Computed values

glassy 45.9HfO2·17.6Al2O3·21.2MgO·15.3TiO2; r²SCAN with HSE06's shift (remark: a learned potential made the glass); calculated Tauc gap 4.18 eV; refractive index at 633 nm 1.987
amorphous Hf68Al26Zr6 oxynitride with 29% N; r²SCAN with HSE06's shift (remark: a learned potential made the glass); calculated Tauc gap 3.92 eV; refractive index at 633 nm 2.222
glassy 65.8In2O3·29.1SnO2·5.1Ga2O3; r²SCAN with HSE06's shift (remark: a learned potential made the glass); refractive index at 633 nm 2.132
glassy Ge10Si18Sb30Te42; r²SCAN+rVV10 (remark: a learned potential made the glass); density 5.269 g/cm³; Young's modulus 27.5 GPa; mean coordination 2.94; mean bond length 2.695 Å; formation energy 0.0667 eV/atom
glassy 23.7Y2O3·20.1Al2O3·37.4ZrO2·18.7TiO2; r²SCAN with HSE06's shift (remark: a learned potential made the glass); calculated Tauc gap 4.49 eV; refractive index at 633 nm 2.021
glassy Si0.72Y0.17Sc0.11O1.132N0.485; a learned potential; density 3.196 g/cm³; number density 77.28 atoms/nm³; mean coordination of the cations 4.571
glassy 62SiO2·31SrO·7Y2O3; r²SCAN with HSE06's shift (remark: a learned potential made the glass); calculated Tauc gap 6.29 eV; refractive index at 633 nm 1.635
glassy Ge11Sb14Te50S25; r²SCAN with HSE06's shift (remark: a learned potential made the glass); refractive index at 1550 nm 3.912
glassy Zr0.92Hf0.08O1.769N0.154; r²SCAN+rVV10 (remark: a learned potential made the glass); density 5.936 g/cm³; Young's modulus 144 GPa; mean coordination of the cations 6.50; mean bond length 2.143 Å; formation energy -3.49 eV/atom
glassy 60In2O3·22.4SiO2·17.6SnO2; DFT (r2SCAN) (remark: a learned potential made the glass); static dielectric constant 15.2
glassy 69Al2O3·31B2O3; DFT (r2SCAN) (remark: a learned potential made the glass); static dielectric constant 7.10
glassy 67.1SnO2·22Al2O3·11GeO2; r²SCAN with HSE06's shift (remark: a learned potential made the glass); calculated Tauc gap 2.92 eV; refractive index at 633 nm 1.924
glassy 54SnO2·24.8In2O3·21.2Ga2O3; DFT (r2SCAN) (remark: a learned potential made the glass); static dielectric constant 14.7
glassy 70Al2O3·30La2O3; r²SCAN+rVV10 (remark: a learned potential made the glass); density 4.305 g/cm³; Young's modulus 106 GPa; mean coordination of the cations 5.13; mean bond length 2.084 Å; formation energy -3.40 eV/atom
melt-quenched amorphous Fe82Co5B13; DFT (r2SCAN) (remark: a learned potential made the glass); density 7.511 g/cm³; mean coordination 12.4; mean bond length 2.513 Å; formation energy 0.0684 eV/atom
glassy Ge16Si13As29Te42; r²SCAN with HSE06's shift (remark: a learned potential made the glass; this method failed a lab check: Tauc gap, between like materials); calculated Tauc gap 0.738 eV
glassy 60.7SnO2·19Ga2O3·20.2GeO2; DFT (r2SCAN) (remark: a learned potential made the glass); static dielectric constant 13.5
glassy 43.9SiO2·40.5BaO·15.6B2O3; r²SCAN+rVV10 (remark: a learned potential made the glass); density 3.806 g/cm³; Young's modulus 46.4 GPa; mean coordination of the cations 5.14; mean bond length 2.227 Å; formation energy -3.03 eV/atom
glassy 81.6SnO2·11.7Ga2O3·6.7ZrO2; r²SCAN+rVV10 (remark: a learned potential made the glass); density 6.388 g/cm³; Young's modulus 137 GPa; mean coordination of the cations 5.74; mean bond length 2.045 Å; formation energy -1.90 eV/atom
glassy Ge5Sb41Te54; r²SCAN+rVV10 (remark: a learned potential made the glass); density 5.822 g/cm³; Young's modulus 20.0 GPa; mean coordination 2.68; mean bond length 2.873 Å; formation energy 0.0236 eV/atom
glassy 39.3TiO2·16Nb2O5·6.7Ta2O5·38TeO2; r²SCAN with HSE06's shift (remark: a learned potential made the glass); calculated Tauc gap 3.66 eV; refractive index at 633 nm 2.241
glassy Ge26Sb6Te56Se12; DFT (r2SCAN) (remark: a learned potential made the glass); static dielectric constant 25.2
glassy 76SnO2·11.7In2O3·12.3ZnO; r²SCAN+rVV10 (remark: a learned potential made the glass); density 6.638 g/cm³; Young's modulus 122 GPa; mean coordination of the cations 5.67; mean bond length 2.082 Å; formation energy -1.74 eV/atom
glassy Ge18Si15As11Se56; r²SCAN+D3 (remark: a learned potential made the glass); formation energy -0.221 eV/atom
glassy Ge18Sb6Se76; DFT (r2SCAN) (remark: a learned potential made the glass); static dielectric constant 10.9
glassy 65SiO2·15.3Na2O·7.4La2O3·12.3CaO; r²SCAN with HSE06's shift (remark: a learned potential made the glass); refractive index at 633 nm 1.615
glassy Ge29Te31S40; r²SCAN with HSE06's shift (remark: a learned potential made the glass; this method failed a lab check: Tauc gap, between like materials); calculated Tauc gap 1.08 eV
glassy 44.6SiO2·41.1SrO·8.6Al2O3·5.7Sc2O3; a learned potential; density 3.412 g/cm³; number density 68.66 atoms/nm³; mean coordination of the cations 5.266
glassy 31.5Al2O3·29.8La2O3·38.7MgO; r²SCAN+rVV10 (remark: a learned potential made the glass); density 4.577 g/cm³; Young's modulus 98.9 GPa; mean coordination of the cations 5.29; mean bond length 2.176 Å; formation energy -3.35 eV/atom
glassy Si95N5 (ρ = 2.297 g/cm³); r²SCAN+rVV10 (remark: a learned potential made the glass); Young's modulus 118 GPa; mean bond length 2.320 Å; formation energy 0.183 eV/atom; pressure -1.0 GPa
amorphous Si-La-Al-O-N (cation ratio Si:La:Al = 81:14:5, N/(N+O) = 0.19); r²SCAN with HSE06's shift (remark: a learned potential made the glass); refractive index at 633 nm 1.700
glassy Ag19Ge20Te61; r²SCAN with HSE06's shift (remark: a learned potential made the glass); refractive index at 1550 nm 4.962